ZnCN3H6I3 (P1); r2SCAN+rVV10; Zn 3d orbital occupancy per atom: 10; barycentre of the filled part of the Zn 3d band referenced to the valence band edge E_v: -6.30 eV; C 2p orbital occupancy per atom: 1.8; barycentre of the filled part of the C 2p band referenced to the valence band edge E_v: -7.41 eV; N 2p orbital occupancy per atom: 4.2; barycentre of the filled part of the N 2p band referenced to the valence band edge E_v: -6.26 eV
AgIrMg2 (P4/mmm); r2SCAN meta-GGA; Ir 5d orbital occupancy per atom: 8.7; E_F-referenced center of mass of the occupied Ir 5d partial DOS: -2.11 eV; Ag 4d orbital occupancy per atom: 9.9; E_F-referenced center of mass of the occupied Ag 4d partial DOS: -5.67 eV
Tl2AsCl5 (I4mm); r2SCAN+rVV10; Cl 3p orbital occupancy per atom: 5.4; barycentre of the filled part of the Cl 3p band referenced to the valence band edge E_v: -2.03 eV
Zr3PdPt2ZnIn2 (Amm2); r2SCAN meta-GGA; Zr 4d orbital occupancy per atom: 3.0; E_F-referenced center of mass of the occupied Zr 4d partial DOS: -2.51 eV; Pd 4d orbital occupancy per atom: 9.3; E_F-referenced center of mass of the occupied Pd 4d partial DOS: -3.62 eV; Pt 5d orbital occupancy per atom: 8.9; E_F-referenced center of mass of the occupied Pt 5d partial DOS: -4.01 eV
Zn3Sc2La3 (Immm); r2SCAN meta-GGA; Zn 3d orbital occupancy per atom: 9.9; E_F-referenced center of mass of the occupied Zn 3d partial DOS: -7.19 eV
ordered SrIn3.5Ga0.5 (P-4m2); r2SCAN meta-GGA; In 5s orbital occupancy per atom: 1.1; E_F-referenced center of mass of the occupied In 5s partial DOS: -5.99 eV; In 5p orbital occupancy per atom: 2.3; E_F-referenced center of mass of the occupied In 5p partial DOS: -3.11 eV; Ga 4s orbital occupancy per atom: 1.3; E_F-referenced center of mass of the occupied Ga 4s partial DOS: -5.77 eV
Y4PTe3 (Cmmm); r2SCAN+rVV10; Y 4d orbital occupancy per atom: 2.2; P 3p orbital occupancy per atom: 3.9; E_F-referenced center of mass of the occupied P 3p partial DOS: -3.58 eV; Te 5s orbital occupancy per atom: 1.6; E_F-referenced center of mass of the occupied Te 5s partial DOS: -12.62 eV; Te 5p orbital occupancy per atom: 4.6
Bi2ZrSc3 (P-4m2); r2SCAN meta-GGA; Bi 6p orbital occupancy per atom: 3.9; E_F-referenced center of mass of the occupied Bi 6p partial DOS: -3.43 eV
Sc2O2S (P-3m1); r2SCAN meta-GGA; Sc 3d orbital occupancy per atom: 1.3; barycentre of the filled part of the Sc 3d band referenced to the valence band edge E_v: -3.57 eV; O 2p orbital occupancy per atom: 4.9; barycentre of the filled part of the O 2p band referenced to the valence band edge E_v: -3.66 eV; S 3p orbital occupancy per atom: 4.9; barycentre of the filled part of the S 3p band referenced to the valence band edge E_v: -2.11 eV
Pt6RhW (I4/mmm); r2SCAN meta-GGA; W 5d orbital occupancy per atom: 4.7; E_F-referenced center of mass of the occupied W 5d partial DOS: -4.25 eV; Rh 4d orbital occupancy per atom: 8.2; E_F-referenced center of mass of the occupied Rh 4d partial DOS: -3.46 eV; Pt 5d orbital occupancy per atom: 8.9; E_F-referenced center of mass of the occupied Pt 5d partial DOS: -3.75 eV
Mn2CrTi (P4/mmm); r2SCAN meta-GGA; Ti 3d orbital occupancy per atom: 3.0; E_F-referenced center of mass of the occupied Ti 3d partial DOS: -1.71 eV; Cr 3d orbital occupancy per atom: 5.0; E_F-referenced center of mass of the occupied Cr 3d partial DOS: -2.71 eV; Mn 3d orbital occupancy per atom: 5.7; E_F-referenced center of mass of the occupied Mn 3d partial DOS: -2.77 eV
Ba19In9N9 (C2/m); r2SCAN+rVV10; N 2p orbital occupancy per atom: 4.7; E_F-referenced center of mass of the occupied N 2p partial DOS: -1.14 eV
CaNpTiO6 (P-31c); r2SCAN+U; O 2p orbital occupancy per atom: 4.7; barycentre of the filled part of the O 2p band referenced to the valence band edge E_v: -2.35 eV
Nb3ICl7 (P3m1); r2SCAN+rVV10; Nb 4d orbital occupancy per atom: 3.8; barycentre of the filled part of the Nb 4d band referenced to the valence band edge E_v: -3.31 eV; I 5p orbital occupancy per atom: 4.8; barycentre of the filled part of the I 5p band referenced to the valence band edge E_v: -4.44 eV; Cl 3p orbital occupancy per atom: 5.3; barycentre of the filled part of the Cl 3p band referenced to the valence band edge E_v: -4.91 eV
Zn7AuCa2 (P-4m2); r2SCAN meta-GGA; Au 5d orbital occupancy per atom: 9.8; E_F-referenced center of mass of the occupied Au 5d partial DOS: -4.93 eV; Zn 3d orbital occupancy per atom: 10; E_F-referenced center of mass of the occupied Zn 3d partial DOS: -7.49 eV
Al2CrMoB2 (Amm2); r2SCAN meta-GGA; B 2p orbital occupancy per atom: 2.5; E_F-referenced center of mass of the occupied B 2p partial DOS: -5.70 eV
V4La11O26 (P-1); r2SCAN+U; O 2p orbital occupancy per atom: 4.8; E_F-referenced center of mass of the occupied O 2p partial DOS: -4.45 eV
Sn4InCa (Cmmm); r2SCAN meta-GGA; In 5s orbital occupancy per atom: 1.5; E_F-referenced center of mass of the occupied In 5s partial DOS: -4.76 eV; In 5p orbital occupancy per atom: 1.9; E_F-referenced center of mass of the occupied In 5p partial DOS: -3.29 eV; Sn 5s orbital occupancy per atom: 1.6; E_F-referenced center of mass of the occupied Sn 5s partial DOS: -6.78 eV
ordered Sr0.5Ca0.5Ni4Sn2 (I422); r2SCAN meta-GGA; Ni 3d orbital occupancy per atom: 9.0; E_F-referenced center of mass of the occupied Ni 3d partial DOS: -1.68 eV; Sn 5s orbital occupancy per atom: 1.5; E_F-referenced center of mass of the occupied Sn 5s partial DOS: -8.18 eV; Sn 5p orbital occupancy per atom: 3.3; E_F-referenced center of mass of the occupied Sn 5p partial DOS: -3.47 eV
Ti2Ni3Pt4 (C2/m); r2SCAN meta-GGA; Ti 3d orbital occupancy per atom: 2.8; E_F-referenced center of mass of the occupied Ti 3d partial DOS: -2.70 eV; Ni 3d orbital occupancy per atom: 8.8; E_F-referenced center of mass of the occupied Ni 3d partial DOS: -1.74 eV; Pt 5d orbital occupancy per atom: 8.9; E_F-referenced center of mass of the occupied Pt 5d partial DOS: -3.98 eV
PaNaCl14 (P1); r2SCAN+rVV10; Pa 6d orbital occupancy per atom: 2.5; Pa 5f orbital occupancy per atom: 1.6; barycentre of the filled part of the Pa 5f band referenced to the valence band edge E_v: -1.79 eV; Cl 3p orbital occupancy per atom: 5.1; barycentre of the filled part of the Cl 3p band referenced to the valence band edge E_v: -2.21 eV
Cu3RuSc4 (P4/mmm); r2SCAN meta-GGA; Sc 3d orbital occupancy per atom: 1.9; E_F-referenced center of mass of the occupied Sc 3d partial DOS: -1.97 eV; Ru 4d orbital occupancy per atom: 7.6; E_F-referenced center of mass of the occupied Ru 4d partial DOS: -2.06 eV; Cu 3d orbital occupancy per atom: 9.7; E_F-referenced center of mass of the occupied Cu 3d partial DOS: -3.38 eV
Mn23Dy6 (Fm-3m); r2SCAN meta-GGA; Dy 5d orbital occupancy per atom: 2.4; E_F-referenced center of mass of the occupied Dy 5d partial DOS: -1.98 eV; Mn 3d orbital occupancy per atom: 5.6; E_F-referenced center of mass of the occupied Mn 3d partial DOS: -3.06 eV
RbV2WO8 (C2/m); r2SCAN+U; Rb 4p orbital occupancy per atom: 6.0; E_F-referenced center of mass of the occupied Rb 4p partial DOS: -10.67 eV; V 3d orbital occupancy per atom: 2.9; E_F-referenced center of mass of the occupied V 3d partial DOS: -5.35 eV; W 5d orbital occupancy per atom: 3.1; E_F-referenced center of mass of the occupied W 5d partial DOS: -6.23 eV